First-principles data

NbTaMgBa₃O₉ (P3m1, no. 156) (ion: O, by: vacancy, directions: 1) was studied in a learned potential (on structures that it relaxed and DFT didn't), where its E_m(V_O) along the lowest-barrier path (MLIP) equals 0.79 eV.
Within r2SCAN, Al₄Sc₁₀O₃ (I4/mmm, no. 139) is found to have a magnetization M of 0.00 μB/atom.
Within r2SCAN, Pt3SnBi2 (Cmcm) is found to have a magnetization M of 0.00 μB/atom.
Within r2SCAN+rVV10, SnZnCu₂Te₂Se₂ (C2, no. 5) is found to have a magnetization M of 0.00 μB/atom.
Within r2SCAN+U, VCu₂O₅ (P2₁/c, no. 14) is found to have a formation energy per atom of -1.35 eV per atom.
Within HSE06, Mg₂SrP₂ (P3̄m1, no. 164) is found to have a calculated min. direct gap of 2.99 eV, a calculated SOC-corrected band gap of 2.09 eV, a theoretical density of 2.85 g/cc and a decomposition energy ΔE_d (compound minus competing phases) of -123 meV atom⁻¹.
Within r2SCAN, the (150) surface of Y11Ag4In9 (Cmmm) is found to have a surface energy of 1.18 J m⁻².
Within PET-MAD, in a cluster expansion on structures that the potential relaxed and DFT didn't, Al₂SiTe (I4̄2d, no. 122) (pair: Si Te) is found to have an order–disorder transition temperature from an MLIP-based cluster expansion of 1130 K, a temperature for complete loss of chemical long-range order from an MLIP cluster expansion (CE) of 1180 K, an antisite fraction at 1000 K from an MLIP-based cluster expansion of 0.5 % and an E_ord (MLIP-CE) of 70 meV atom⁻¹.
CuSbS₃ (R3̄, no. 148) was studied in r2SCAN+rVV10, where its bulk modulus K equals 45 GPa.
A (201)-oriented surface of SnPd₂Ba (Pnma, no. 62) was studied in r2SCAN, where its surface energy equals 0.78 J m⁻².
Sc4P3S (Cmmm) was studied in r2SCAN, where its theoretical density equals 3.42 g/cc, its decomposition energy ΔE_d (compound minus competing phases) equals 2 meV atom⁻¹, its crystal binding energy relative to isolated atoms equals 5.51 eV per atom and its electronic DOS g(E_F) equals 0.22 per eV per atom.
beta-strontium disilicide (I4₁/amd, no. 141) was studied in r2SCAN, where its r2SCAN full-QHA average linear CTE at 300 K equals 17.5 ppm/°C and its proportion of the positive part of the thermal expansion coefficient α at 300 K cancelled by phonons with Grüneisen parameter γ < 0, from the r2SCAN functional equals 0.00 %.
Within AMSET without the carriers' screening of phonons (r2SCAN's bands fitted to HSE06's, with spin-orbit coupling), Ba3(BO3)P (P63/mmc) is found to have a fraction of hole scattering due to polar phonons in the pure crystal at 900 K of 96 %, a p-type power factor anisotropy at 900 K (AMSET, best-axis peak over worst-axis value at the same doping) of 15.7, a peak thermoelectric power factor (PF) for holes along the most favorable axis calculated with AMSET at 900 K of 12.3 μW/(cm K²), a hole conductivity σ_p from AMSET (10¹⁹ holes/cm³, 900 K) of 4 S/cm and an AMSET-calculated mobility at 900 K for a hole concentration of 10¹⁹ cm⁻³ of 2 cm² V⁻¹ s⁻¹.
Within r2SCAN, Al8BiAs7 (F-43m) is found to have a formation energy per atom of -0.51 eV per atom.
ScPtSn (P-62c) was studied in r2SCAN, with independent particles, where its extinction coefficient κ of the film at a wavelength of 365 nm equals 2.70 and its Re(ñ) of the film at 365 nm equals 2.78.
Within HSE06+D3, SnGe₄Te₄Se (R3m, no. 160) is found to have a calculated electronic band gap of 0.66 eV.
Within Boltzmann equation in r2SCAN, TaZn₂N₃ (Cmc2₁, no. 36) is found to have a Wigner coherence term as a fraction of the total lattice thermal conductivity at 300 K (r2SCAN, Boltzmann transport) of 0.81 %, a r2SCAN Boltzmann-transport lattice thermal conductivity anisotropy (highest/lowest direction) at 300 K of 1.17, a 300 K lattice thermal conductivity (LTC) in the lowest-κ direction from r2SCAN Boltzmann transport calculations of 21.45 W/m-K, an average relative linewidth ⟨Γ/ω⟩ at 300 K from the r2SCAN phonon Boltzmann equation of 0.82 % and an avg. lattice thermal conductivity (LTC) at 300 K with the r2SCAN meta-GGA of 22.8 W/m-K.
Within HSE06+D3, selenium(IV) fluoride (SeF₄) (P2₁2₁2₁, no. 19) is found to have a calculated electronic band gap of 6.15 eV.
Within r2SCAN+rVV10, a (101̄1)-oriented surface of AlTa₃C₂ (P6₃/mmc, no. 194) is found to have a surface energy of 2.86 J m⁻².
The (110) surface of Zn4Se3S (P-43m) was studied in r2SCAN, where its surface energy equals 0.45 J m⁻².
Within r2SCAN, a (112̄3)-oriented surface of AuScGe (P6₃mc, no. 186) is found to have a surface energy of 1.35 J m⁻².
A (120)-oriented surface of Cd₅OS₄ (I4̄, no. 82) was studied in r2SCAN, where its surface energy equals 0.50 J m⁻².
Within HSE06, Sr3Al2O6 (I4/mmm) is found to have a calculated electronic band gap of 3.65 eV. Measurements on Sr3Al2O6 (Pa-3) find a band gap of 6.3 eV.
Within r2SCAN, Sn₄TcTi (I4/mcm, no. 140) is found to have a theoretical density of 8.09 g/cc, a decomposition energy ΔE_d (compound minus competing phases) of 14 meV atom⁻¹, a crystal binding energy relative to isolated atoms of 4.17 eV per atom and an electronic DOS g(E_F) of 0.13 per eV per atom.